{"formula": "a-InGaZnO4 cooled at a rate of 270 × 10¹² K/s", "case": "O atom (bonded to 2 Ga and 2 Zn; to 2 Ga and 1 Zn without the defect; 2.74 Å from the defect) at interstitial H (charge -1; as H on metal; nearest metals Ga at 1.6 Å, Zn at 3.0 Å, In at 3.0 Å, Zn at 3.1 Å and Ga at 3.2 Å)", "xc": "HSE06 on r2SCAN geometries", "remark": "such values missed their lab check; a learned potential made the glass; usually not the lowest form at this charge; includes a lasting rearrangement of the glass", "oxygen-17 quadrupolar coupling C_Q [MHz]": -3.25}